DFT results

Formula; Space group; System; Theory; Remark; Isotropic part of the ⁸⁹Y hyperfine tensor [MHz]; A_dip(⁸⁹Y) (A∥ = A_iso + 2A_dip) [MHz]
cubic Y2O3; Ia-3; Ca on Y's site next to F on O's site, charge -1, spin 1/2, on the Y site with 6 O at a mean 2.28 Å, about C1 symmetry, nucleus: Y with 5 O at 2.23 to 2.35 Å and 1 F at 2.34 Å, with the most spin; HSE06; "hardly checked against measurements for such a metal; the orbital term is left out, and may be large; the isotropic part lacks core polarization"; -35.5; -3.40